Computed values

orthorhombic Hf0.5Zr0.5O2(100) slab supported on non-crystalline SiO2, Hf atom (bonded to 6 O at 1.96 to 2.81 Å and 1 H at 1.99 Å; bonded to the added H; 1.2 Å into the orthorhombic Hf0.5Zr0.5O2 from the interface) at an O vacancy with added 2 H (charge +2; 0.7 Å into the amorphous SiO2 from the interface) in a stack by hybrid DFT (HSE06) (remark: one small model of the interface; the alloy is an ordered stand-in; includes a wider rearrangement of the stack) -> ground-state Hf partial charge from intrinsic atomic orbitals 1.52 e
all-amorphous HfO2-on-SiO2 stack, Hf atom (bonded to 1 H at 1.97 Å, 5 O at 1.98 to 2.36 Å and 1 Si at 2.79 Å; bonded to the added H; 1.3 Å into the amorphous HfO2 from the interface) at an O vacancy with added H (charge -1; 1.6 Å into the amorphous HfO2 from the interface) in a stack by hybrid DFT (HSE06) (remark: one small model of the interface; includes a wider rearrangement of the stack; atoms move off their sites) -> ground-state Hf partial charge from intrinsic atomic orbitals 1.29 e